Calculated properties

Q: What does DFT-HSE06 give for a (111̄) slab of GaInAg₂Te₂Se₂ [C2] (Te termination above In, from the bulk band edges)?
A: The CBM depth below vacuum is 4.55 eV.

Q: What does DFT-HSE06 give for a (110) slab of chalcopyrite beryllium silicon nitride (BeSiN₂ termination above BeSiN₂, from the bulk band edges)?
A: The CBM depth below vacuum is 2.81 eV.

Task: estimate the DFT-r2SCAN result for a (112̄1) slab of Ba₃P₆O₆N₈ [P3̄] (N termination above P, from the bulk band edges).
Answer: CBM depth below vacuum 0.91 eV

Q: What does DFT-HSE06 give for a (110) slab of rock-salt scandium mononitride (a half layer of ScN termination above ScN, from the bulk band edges)?
A: The CBM depth below vacuum is 3.14 eV.

Experiment gives Ta2O5 (phase not stated) an electron affinity of 3.3 eV.
Q: What does DFT-HSE06 give for a (311) slab of tantalum(V) oxide [C2/m] (a half layer of O termination above Ta, a half layer of O and O, from the bulk band edges)?
A: The CBM depth below vacuum is 6.12 eV.

Q: What does DFT-HSE06 give for a (101) slab of PdCs₂I₂Br₄ [I4/mmm] (a half layer of I termination above Cs, from the bulk band edges)?
A: The CBM depth below vacuum is 4.93 eV.

Task: estimate the DFT-HSE06 result for a (023) slab of GeNTe [C2/m] (a half layer of Te termination above Ge, Ge, 2 Te and Ge, from the bulk band edges).
Answer: CBM depth below vacuum 3.65 eV

Task: estimate the DFT-r2SCAN result for a (2̄21) slab of TiMg₄N₄ [P1̄] (TiMg4N4 termination above TiMg4N4, from the bulk band edges).
Answer: CBM depth below vacuum 1.99 eV

Q: What does DFT-r2SCAN give for a (103) slab of TiCa₂O₄ [I4/mmm] (a half layer of O termination above Ca, from the bulk band edges)?
A: The CBM depth below vacuum is 4.08 eV.

Task: estimate the DFT-r2SCAN result for a (221) slab of MgCuO₂ [Cmme] (a half layer of O termination above a half layer of Cu, a half layer of O and Mg₂O₂, from the bulk band edges).
Answer: CBM depth below vacuum 4.37 eV

Task: estimate the r²SCAN+U result for a (001) slab of MoGaMgO₄ [Imma] (Mg₂O₄ termination above Ga, from the bulk band edges).
Answer: CBM depth below vacuum 2.99 eV

Q: What does DFT-HSE06 give for a (112) slab of Si₂BP [I4̄2d] (Si termination above Si and BP, from the bulk band edges)?
A: The CBM depth below vacuum is 4.71 eV.